DFT results

At the ωB97M(2) with measured sublimation enthalpies level, the reaction Ir(CH2CHCH2)(CO)3(g) + 1/2 H2(g) → Ir(s) + CH3CHCH2(g) + 3 CO(g) (remark: the same calculation in ωB97M-V missed its lab check) shows a reaction enthalpy at 298 K of 1.40 eV.
According to ωB97M-V without VV10//ωB97X-D3(BJ), gaseous acnac (name: the neutral radical of the 4-methylamino-3-penten-2-onato ligand) (remark: not checked against measurements) has an average static electronic dipole polarizability of 13.9 Å3.
At the r²SCAN+rVV10 level, the reaction O-H* + Ta(NtBu)(NEt2)3 → O-Ta(NtBu)(NEt2)2* + HNEt2 (first ligand exchange) on hydroxylated hexagonal-phase La2O3 (0001) (OH coverage = 10.0 nm⁻²) (1.20 nm² cell) (remark: this method missed its lab check on barriers; crowded by its periodic images; includes a rearrangement after desorption) shows a maximum uphill energy along the full pathway through desorption, from any state to any later one of 0.32 eV.
According to HISS, H_i in a-In-Ga-Zn-O (In:Ga:Zn = 3:1:1) (mean over samples) (remark: a learned potential made the glass; the activation energy is too high, to judge by measurements) has an Em (long-range, from the deepest site), q = +1 of 1.45 eV.